First-principles data

PW6B95-D3(BJ)//ωB97X-D3(BJ) (ωB97X-V for some structures) gives the gas-phase oxidative addition Ru(PhEt) + PH3 → RuH(PhEt)(PH2) (PhEt: ethylbenzene) (remark: the same calculation in ωB97M-V missed its lab check on activation energies) an enthalpy of activation at 298 K (singlet pathway, from separated reactants) of -116.4 kJ mol⁻¹.
PBE0-D3(BJ)//ωB97X-D3(BJ) predicts that the vapor-phase protonolysis of Rh(Me-amd)(CO)<sub>2</sub> with N<sub>2</sub>H<sub>4</sub>, releasing N,N'-dimethylacetamidine (HMe-amd) and leaving Rh(NH<sub>2</sub>NH)(CO)<sub>2</sub> (HMe-amd: N,N'-dimethylacetamidine, Me-amd: N,N'-dimethylacetamidinate) (remark: the same calculation in ωB97M-V missed its lab check on activation energies; the saddle lies below the separated products) has an enthalpy of activation at 298 K (singlet pathway, from separated reactants) of -30.8 kJ mol⁻¹.
PBE0-D3(BJ)//ωB97X-D3(BJ) predicts that the protolysis reaction NbF<sub>5</sub>(g) + CH<sub>3</sub>C(O)OH(g) → Nb(CH<sub>3</sub>C(O)O)F<sub>4</sub>(g) + HF(g) (remark: the same calculation in ωB97M-V missed its lab check on activation energies; the saddle lies below the separated products) has an enthalpy of activation at 298 K (singlet pathway, from separated reactants) of -5.6 kJ mol⁻¹.
r²SCAN-D4//ωB97X-D3(BJ) predicts that the protonolysis reaction Ga(C<sub>2</sub>H<sub>5</sub>)<sub>2</sub>I(g) + HI(g) → Ga(C<sub>2</sub>H<sub>5</sub>)I<sub>2</sub>(g) + C<sub>2</sub>H<sub>6</sub>(g) (remark: the same calculation in ωB97M-V missed its lab check on activation energies) has an enthalpy of activation at 298 K (singlet pathway, from separated reactants) of 9.2 kJ mol⁻¹.